1. Mn-Co-Ga compound MnCoGa2 (space group P4/mmm, tetragonal), (100) face, 2 Ga termination above MnCo: r²SCAN WF 3.87 eV
2. Hf3Zr3In2 (space group Pmmm), (001) surface, ending in 2 Hf over ZrIn: r²SCAN WF 4.00 eV
3. Mg-Hf-Rh-In compound MgHfRhIn (space group P4mm, tetragonal), (100) face, half a plane of MgHf termination above RhIn: r²SCAN WF 3.47 eV
4. MgGaN (space group P4/nmm), (100) surface, ending in half a plane of MgGaN over MgGaN: r²SCAN WF 3.72 eV
5. BaSrGa2Si2 (space group P-3m1), (01-12) surface, ending in Ga over Si: r²SCAN WF 3.27 eV
6. Ge2Te2S (space group Cmc21, orthorhombic), (001) face, Te (out of TeS) termination above Ge: r2SCAN+rVV10 WF 4.87 eV
7. Th-Rh-Sn compound ThRhSn (space group P-62m, hexagonal), (10-10) face, Sn termination above Rh: r²SCAN WF 4.49 eV
8. Yb-Au compound YbAu (space group Pnma, orthorhombic), (001) face, YbAu termination above YbAu: r²SCAN WF 3.05 eV
9. Sc2Ni (space group Fd-3m), (111) surface, ending in half a plane of Sc over Ni: r²SCAN WF 3.18 eV
10. La2NiIrO6 (space group P21/c), (001) surface, ending in 2 O over NiIr: r²SCAN WF 5.11 eV
11. LaMg4Rh (space group Pmma), (101) surface, ending in La over Mg: r²SCAN WF 3.03 eV
12. Ge2Se3 (space group R-3m, rhombohedral), (01-15) face, half a plane of Ge2Se termination above Se: r2SCAN+rVV10 WF 5.08 eV
13. LaTiAsO2 (space group Cmcm, orthorhombic), (001) face, half a plane of LaAs termination above O: r²SCAN WF 4.01 eV
14. Eu-Cu-In compound EuCuIn4 (space group Cmcm, orthorhombic), (010) face, 2 In termination above In: r²SCAN WF 4.09 eV
15. Co3CdN (space group Pm-3m), (100) surface, ending in CoCd over Co2N: r²SCAN WF 4.73 eV
16. palladium selenide Pd7Se2 (space group P21/c, monoclinic), (001) face, half a plane of Pd termination above Pd: r²SCAN WF 4.95 eV
17. Ni-Ga compound NiGa5 (space group I4/mcm, tetragonal), (110) face, 2 Ga termination above Ga: r²SCAN WF 4.40 eV
18. ThCoGa (space group P-62m), (0001) surface, ending in Th3Co over Co2Ga3: r²SCAN WF 3.28 eV
19. Zr-Zn compound Zr3Zn (space group Pm-3n, cubic), (110) face, half a plane of Zn termination above Zr: r²SCAN WF 3.91 eV
20. Ca-Pd-In compound Ca2Pd3In (space group R-3m, rhombohedral), (0001) face, Ca termination above 3 Pd: r²SCAN WF 2.34 eV
21. antiperovskite Ba3SnO (space group Pm-3m, cubic), (111) face, Ba3Sn termination above O: r2SCAN+rVV10 WF 2.70 eV
22. SrGaGe (space group P63/mmc), (0001) surface, ending in half a plane of Sr over Ge: r²SCAN WF 2.48 eV
23. Sr-Mg-Pt-Au compound SrMg2PtAu (space group I4mm, tetragonal), (101) face, Sr termination above Mg: r²SCAN WF 2.42 eV
24. SrCu2GeSi (space group I4mm, tetragonal), (001) face, half a plane of Sr termination above Si: r²SCAN WF 2.21 eV